PBE0-D3(BJ)/SMD//B3LYP-D4 run on the aqueous oxidation of the Si-C bond of Si(OSiH3)3-CH3 (a cluster model of a low-k organosilicate) by peracetic acid, 3 further explicit waters, etchant at 1 mol/L, multistep oxidation (remark: this method missed its lab check; the change with temperature is unreliable) finished: log10(k_Eyring/s⁻¹) per bond at 80 °C with 1 mol/L etchant = -11.4
PBE0-D3(BJ)/SMD//B3LYP-D4 run on wet-etch step in which aqueous HF2⁻ breaks the Ge-Si bond of Ge(OSiH3)2(SiH3)-SiH3 (cluster model for SiGe with native oxide on top), associative pathway, 3 additional explicit waters, etchant concentration 1 mol/L (remark: this method missed its lab check; the change with temperature is unreliable; rough, as its top isn't a saddle; ωB97M-V's barriers for Ge and SiGe are far above those from measured etch rates) finished: log10(k_Eyring/s⁻¹) per bond at 80 °C with 1 mol/L etchant = -10.6
ωB97M-V/C-PCM//B3LYP-D4 run on the aqueous cleavage of the Si-O bond of Si(OSiH3)2(CH3)-OSiH3 (a cluster model of a low-k organosilicate) by H2O2 (keeping its O-O bond), 3 further explicit waters, etchant at 1 mol/L, associative path (remark: this method missed its lab check; the change with temperature is unreliable) finished: log10(k_Eyring/s⁻¹) per bond at 80 °C with 1 mol/L etchant = -6.2
PBE0-D3(BJ)/SMD//B3LYP-D4 run on reaction in which aqueous acid, as H3O⁺, hydrolyzes the Nb–N bond of a NbO(OH)2-NHNbO(OH)2 cluster mimicking an oxidized niobium nitride surface, 3 additional explicit water molecules, 1 M etchant, hydrolysis (remark: this method missed its lab check; the change with temperature is unreliable; rough, as its top isn't a saddle; the metal has fewer neighbors than in many solids, so may react far more easily than its film; the metal may hold too few waters; ωB97M-V's barriers on metals are below measured ones; forms with a further bridge, which can be much lower, were left out) finished: log10(k_Eyring/s⁻¹) per bond at 80 °C with 1 mol/L etchant = 9.1, log10(k_Eyring/s⁻¹) per bond at 160 °C with 1 mol/L etchant = 10.1